[LDA] orthorhombic SiGeO4 in Cmmm, neutral oxygen vacancy (next to 1 Ge and 2 Si), 24-site supercell: theoretical largest energy gap near the Fermi level = 2.899 eV, theoretical energy gap between occupied and unoccupied states = 2.899 eV
[HSE06@PBE] trigonal Mo2SSe2Te in P3m1: theoretical largest energy gap near the Fermi level = 0.960 eV, theoretical energy gap between occupied and unoccupied states = 0.960 eV
[HSE] MnRh2O4 in I41/amd, Bi substituting for Mn, 1 in 4 (remark: doubtful: the moment doesn't fit the electron count, so bands are partly filled on this k-mesh): theoretical largest energy gap near the Fermi level = 1.867 eV, theoretical energy gap between occupied and unoccupied states = 0.000 eV, net spin magnetization integrated over the cell = 4.756 μB, max. atomic spin moment ms = 4.502 μB
[HSE06@PBE] Mo3WS8 in Imm2, neutral S vacancy (site 2 of 4), 24-atom cell: theoretical largest energy gap near the Fermi level = 0.698 eV, theoretical energy gap between occupied and unoccupied states = 0.698 eV
[r²SCAN] rhombohedral PbSnSSe in R3m: theoretical largest energy gap near the Fermi level = 0.483 eV, theoretical energy gap between occupied and unoccupied states = 0.483 eV
[HSE] smithsonite (ZnCO3), antimony at the zinc position, 1 out of 8: theoretical largest energy gap near the Fermi level = 4.106 eV, theoretical energy gap between occupied and unoccupied states = 0.000 eV, net spin magnetization integrated over the cell = 1 μB, max. atomic spin moment ms = 0.399 μB
[optB86b-vdW] orthorhombic BaPbS2O8 in Pmc21, neutral oxygen vacancy (site 6 of 6), 24-site supercell: theoretical largest energy gap near the Fermi level = 3.212 eV, theoretical energy gap between occupied and unoccupied states = 3.212 eV
[GGA-PBEsol] orthorhombic tantalum oxide Ta2O5 in Cmmm, germanium at the tantalum position, doped at 1 in 12, biaxially strained by +0.8% in the (001) plane: theoretical largest energy gap near the Fermi level = 2.317 eV, theoretical energy gap between occupied and unoccupied states = 0.000 eV [experiment: undoped Ta2O5 (phase not stated): band gap 4.0 eV]
[GGA-PBE] tetragonal magnesium zinc oxide Mg3ZnO4 in P4/mmm, neutral hydrogen at an interstitial site, +1.6% biaxial strain in the (001) plane, 32-atom supercell: theoretical largest energy gap near the Fermi level = 1.484 eV, theoretical energy gap between occupied and unoccupied states = 0.000 eV
[PBEsol0] monoclinic GeSiN2O in P21, boron at the silicon position, 1 out of 6: theoretical largest energy gap near the Fermi level = 4.079 eV, theoretical energy gap between occupied and unoccupied states = 1.519 eV, net spin magnetization integrated over the cell = 1 μB, max. atomic spin moment ms = 0.374 μB
[HSE06@PBE] trigonal W3MoS7Se in P3m1: theoretical largest energy gap near the Fermi level = 1.099 eV, theoretical energy gap between occupied and unoccupied states = 1.099 eV
[GGA-PBE] rock-salt ScN, neutral scandium vacancy, 32-site supercell: theoretical largest energy gap near the Fermi level = 0.382 eV, theoretical energy gap between occupied and unoccupied states = 0.000 eV [experiment: undoped ScN (Fm-3m): band gap 0.9 eV]
[HSE] HfTiO4 in P21, neutral Ti vacancy, 24-atom cell: theoretical largest energy gap near the Fermi level = 1.797 eV, theoretical energy gap between occupied and unoccupied states = 0.493 eV, net spin magnetization integrated over the cell = 4 μB, max. atomic spin moment ms = 0.864 μB [experiment: HfTiO4 (orthorhombic, Pbcn): optical gap 3.42 eV (nanostructure, nanocrystalline sputtered film, allowed indirect transition, optical transmission)]
[GGA-PBE] tetragonal ScSi2TaO8 in I-4m2, gallium at the silicon position (site 2 of 2), 1 out of 6 (remark: doubtful: the moment doesn't fit the electron count, so bands are partly filled on this k-mesh): theoretical largest energy gap near the Fermi level = 3.471 eV, theoretical energy gap between occupied and unoccupied states = 0.000 eV
[GGA-PBE] rhombohedral potassium gold antimonide K3Au3Sb2 in R-3m: theoretical largest energy gap near the Fermi level = 1.101 eV, theoretical energy gap between occupied and unoccupied states = 1.101 eV
[PBE+D4] tetragonal SiO2 in I41/amd, nitrogen at the oxygen position, 5% N doping: theoretical largest energy gap near the Fermi level = 3.807 eV, theoretical energy gap between occupied and unoccupied states = 1.527 eV [experiment: undoped SiO2 (phase not stated): band gap 9.0 eV (300 K)]
[HSE] orthorhombic potassium lanthanum titanium oxide KLaTi2O6 in Amm2, bismuth at the lanthanum position, 1 out of 4 (remark: doubtful: the cells may differ in a second way, such as a distortion that only some of them made, so their differences needn't come from the stated change): theoretical largest energy gap near the Fermi level = 3.742 eV, theoretical energy gap between occupied and unoccupied states = 3.742 eV
[PBEsol0] rhombohedral gallium aluminum arsenide Ga4AlAs5 in R3m: theoretical largest energy gap near the Fermi level = 2.031 eV, theoretical energy gap between occupied and unoccupied states = 2.031 eV [experiment: Al0.2Ga0.8As (alloy, F-43m): band gap 1.76 eV (film, low temperature, -400 mV bias, photocurrent onset)]
[HSE] Mg3P2 in P-3m1, neutral P interstitial, 30-atom cell (remark: doubtful): theoretical largest energy gap near the Fermi level = 1.206 eV, net spin magnetization integrated over the cell = 1 μB [experiment: undoped Mg3P2 (Ia-3): band gap 1.6 eV (approximate value)]
[HSE06@PBE] cubic magnesium zinc aluminum oxide MgZnAl4O8 in F-43m, neutral oxygen vacancy (next to 3 Al and 1 Zn), 28-site supercell: theoretical largest energy gap near the Fermi level = 3.486 eV, theoretical energy gap between occupied and unoccupied states = 3.486 eV
[HSE] MnSe2O6 in P21/c: theoretical largest energy gap near the Fermi level = 2.932 eV, theoretical energy gap between occupied and unoccupied states = 2.932 eV, max. atomic spin moment ms = 2.957 μB
[HSE06@PBE] monoclinic indium aluminum phosphide In2Al3P5 in Cm, neutral indium-on-aluminum antisite defect (site 1 of 2), 30-site supercell (remark: doubtful): theoretical largest energy gap near the Fermi level = 2.263 eV
[r2SCAN+rVV10] α-BiFeO3, neutral bismuth vacancy, 40-site supercell: theoretical largest energy gap near the Fermi level = 0.516 eV, theoretical energy gap between occupied and unoccupied states = 0.000 eV
[r²SCAN] rhombohedral CsRbO6Cl2 in R3m: theoretical largest energy gap near the Fermi level = 5.877 eV, theoretical energy gap between occupied and unoccupied states = 5.877 eV
[rVV10] 2H-WSe2 in P63/mmc, neutral W-on-Se antisite, 24-atom cell: theoretical largest energy gap near the Fermi level = 0.421 eV, theoretical energy gap between occupied and unoccupied states = 0.000 eV [experiment: undoped WSe2 (P63/mmc): band gap 1.2 eV (indirect)]
[rSCAN] SnGeSiN4 in Imma: theoretical largest energy gap near the Fermi level = 2.511 eV, theoretical energy gap between occupied and unoccupied states = 2.511 eV
[HSE] monoclinic SiGe5N8 in Pm, neutral interstitial germanium, 28-site supercell: theoretical largest energy gap near the Fermi level = 2.110 eV, theoretical energy gap between occupied and unoccupied states = 1.456 eV
[r²SCAN] monoclinic yttrium scandium nitride YSc2N3 in C2/m, neutral nitrogen vacancy (site 3 of 4), 24-site supercell: theoretical largest energy gap near the Fermi level = 0.585 eV, theoretical energy gap between occupied and unoccupied states = 0.000 eV
[HSE06@PBE] Sb2S3 in Pnma: theoretical largest energy gap near the Fermi level = 1.647 eV, theoretical energy gap between occupied and unoccupied states = 1.647 eV [experiment: band gap 1.63 eV (300 K, direct)]
[HSE] tungsten oxide WO2, atomically thin sheet: theoretical largest energy gap near the Fermi level = 1.982 eV, theoretical energy gap between occupied and unoccupied states = 1.982 eV
[GGA-PBE] LiNbO3-type ScFeO3 in R3c, neutral Fe vacancy, 40-atom cell: theoretical largest energy gap near the Fermi level = 0.534 eV, theoretical energy gap between occupied and unoccupied states = 0.534 eV
[GGA-PBE] cinnabar-type HgSe in P3121, neutral selenium-on-mercury antisite defect, 24-site supercell: theoretical largest energy gap near the Fermi level = 0.331 eV, theoretical energy gap between occupied and unoccupied states = 0.331 eV [experiment: undoped HgSe (F-43m): band gap 0.0 eV (zero-gap material)]